| formula | symmetry | case | functional | remark | result |
|---|---|---|---|---|---|
| rhombohedral PtCo3Si4 | R3 | - | MACE-MPA-0 (machine-learned potential) | - | lowest ω_opt(Γ) (< 0 if imaginary) 102.5 1/cm |
| trigonal TaCo4Al | P-3m1 | no spin | GGA-PBE | - | density of states within about 0.4 eV of the Fermi energy 1.329 states/eV per atom; relative energy (reference: run with ferromagnetic initial moments) 15.61 meV per Co atom |
| orthorhombic Mg5ZnSe6 | Cmmm | - | r²SCAN | - | calculated E_g^dir 1.292 eV |
| rhombohedral MnTi2SnO6 | R3 | - | r²SCAN | - | max. atomic spin moment m_s 4.498 Bohr magnetons |
| SnGeS2 | - | 2D slab, on the lattice of SnGeSe2 | LDA | - | electron affinity (EA) 4.0 eV |
| trigonal SnPbSSe | P3m1 | - | GW (G₀W₀@LDA) | - | calculated E_g^dir 0.915 eV |
| rhombohedral Ga2TeSe | R-3m | - | revPBE | - | density of states within about 0.2 eV of the Fermi energy 0.405 states/eV per atom |
| monoclinic Pb3ZrNb2O9 | Pm | - | MACE-MPA-0 (machine-learned potential) | without LO-TO splitting | highest phonon wavenumber at q = 0 (without LO–TO splitting) 670 1/cm |
| rhombohedral GaAl3Se6 | R-3 | - | optB88-vdW | doubtful: the gap is so narrow that the bands may be crossed or inverted | calculated E_g^dir 0.270 eV |
| tetragonal NaLaAu4O8 | I-4 | - | GGA-PBEsol | - | calculated band gap 1.5 eV |
| trigonal SnSiGe2 | P31m | -3% biaxial strain in the (0001) plane | PET-OMat-S (machine-learned potential) | - | mean atomic volume 25 Å3/atom |
| tetragonal MgGeSi2As4 | I-4 | - | GGA-PBEsol | - | formation energy 0.0 eV per atom |
| rhombohedral NaLiNb2O6 | R3 | - | GGA-PBEsol | - | directionally averaged hole effective mass (harmonic mean) 2.877 mₑ |
| orthorhombic PbTiCSn | Pmm2 | - | GGA-PBEsol | - | density of states within about 0.2 eV of the Fermi energy 0.598 states/eV per atom |
| W2Mo2Se3STe4 | - | 2D slab, +1% biaxial strain in its plane | r²SCAN | doubtful | ionization energy 5.7 eV |
| rhombohedral TiTaCSi | R3m | - | PET-OMat-S (machine-learned potential) | - | lowest ω_opt(Γ) (< 0 if imaginary) 152.1 1/cm |